Calculated properties

non-crystalline Ga-Zn oxide of metal composition Ga:Zn = 5:1, Ga atom (bonded to 4 O; to 5 O without the defect; 2.41 Å from the defect) at an O vacancy (charge +2; the missing O was bonded to 3 Ga; nearest metals Ga at 2.2 Å, Ga at 2.4 Å, Ga at 2.5 Å, Ga at 2.5 Å and Ga at 2.8 Å) by LAK on r²SCAN geometries (remark: such values missed their lab check; a learned potential made the glass; includes a lasting rearrangement of the glass) => ⁷¹Ga quadrupolar coupling constant C_Q 12.1 MHz
amorphous In-Ga oxide (In:Ga = 1:5), Ga atom (bonded to 5 O at 1.86 to 2.00 Å), defect-free, quenched sample 7 by r²SCAN with semicore states (remark: such values missed their lab check; a learned potential made the glass; the sign means little, as η is near 1) => ⁷¹Ga quadrupolar coupling constant C_Q -16.9 MHz
non-crystalline Ga-Zn oxide of metal composition Ga:Zn = 2:1, Ga atom (bonded to 4 O; 3.79 Å from the defect) at interstitial H (charge +1; as a hydroxyl; nearest metals Ga at 2.3 Å, Ga at 2.6 Å, Ga at 2.7 Å, Ga at 3.1 Å and Ga at 3.3 Å) by HSE06 on r²SCAN geometries (remark: such values missed their lab check; a learned potential made the glass; includes a lasting rearrangement of the glass) => ⁷¹Ga quadrupolar coupling constant C_Q -16.4 MHz
glassy Ga2O3, Ga atom (bonded to 4 O; 3.84 Å from the defect) at an O vacancy with one H 2.5 Å away (charge -1; as H on metal; the missing O was bonded to 3 Ga; the metals nearest to the vacant site are Ga at 1.1 Å, Ga at 1.6 Å, Ga at 2.5 Å, Ga at 3.1 Å and Ga at 3.4 Å) by HSE06 on r²SCAN geometries (remark: such values missed their lab check; a learned potential made the glass; metals trap two of the electrons) => ⁷¹Ga quadrupolar coupling constant C_Q -12.2 MHz